the study of a defect in HSE06 (with r²SCAN's lattice and size correction) gives interstitial Co in Cd4Se3S [Pmn21] a depth of the deepest CTL from the closest band edge (HSE06 hybrid functional) of 0.80 eV.

a hydrogen-like model (on r²SCAN+rVV10's band mass) gives the point defect Zr_In in In₈SbAs₇ [F4̄3m] (remark: a hydrogen-like estimate) a depth of the deepest CTL from the closest band edge (HSE06 hybrid functional) of 0.00 eV and a HSE06 depth of the Zr donor level below the CBM of 0.00 eV.

the study of a defect in HSE06 (on r²SCAN's structures) gives F on O's site in Rb2U3O8(TeO3)2 [P-1] a depth of the deepest CTL from the closest band edge (HSE06 hybrid functional) of 0.55 eV and a HSE06 donor transition level of the dopant below the conduction-band minimum of 0.55 eV.

the study of a defect in HSE06 (with r²SCAN+rVV10's lattice and size correction) predicts that the point defect Ndᵢ in NdSb₃Se₆ [P2₁/m] (remark: 4f levels left out) has a depth of the deepest CTL from the closest band edge (HSE06 hybrid functional) of 0.12 eV.

the study of a defect in HSE06 (with r²SCAN's lattice and size correction) gives the point defect Tiᵢ in strontium titanium oxide (SrTi₂O₅) [Cmcm] a depth of the deepest CTL from the closest band edge (HSE06 hybrid functional) of 0.48 eV.

the study of a defect in HSE06 (with r²SCAN's lattice and size correction) predicts that the point defect Mo_Bi in bismuth oxysulfide [Pnnm] has a depth of the deepest CTL from the closest band edge (HSE06 hybrid functional) of 0.67 eV.

the study of a defect in HSE06 (with r²SCAN+rVV10's lattice and size correction) gives the point defect Gaᵢ in indium monofluoride [Pbcm] a depth of the deepest CTL from the closest band edge (HSE06 hybrid functional) of 0.37 eV.